Simulation summary

Formula & Case & Theory & Remark & Computed ⟨E⟩ − E$_{VBM}$ of the Sb s gap level [eV] & Computed bottom of the Sb s in-gap level, above E$_{VBM}$ [eV] & Computed upper edge of the Sb s impurity band in the gap, above the VBM [eV] & Fractional occupation of the Sb s level in the band gap [%] & Projected weight on Sb of the Sb s-orbital gap state [%] \\
\hline
InGaZnO$_4$ (space group R3m) with 4% Sb substitution on the Zn sublattice (4.9×10²⁰ cm⁻³) & crystalline, Ga and Zn in distinct layers, ordered neutral dopants, lattice constants fixed at pristine r2SCAN values, dopant site symmetry m, SOC neglected & TASK on r²SCAN geometries & not checked against measurements & 1.35 & 1.28 & 1.37 & 100 & 30 \\
InGaZnO4 (R3m) with Sb on 6.25% of the Ga sites (7.7×10²⁰ cm⁻³) & crystal with Ga and Zn in separate layers, periodic array of neutral dopants, at the undoped r2SCAN lattice, site symmetry 3m, no spin-orbit coupling & LAK on r²SCAN geometries & not checked against measurements; another form is close in energy, and other methods may prefer it & 1.73 & 1.64 & 1.78 & 100 & 31 \\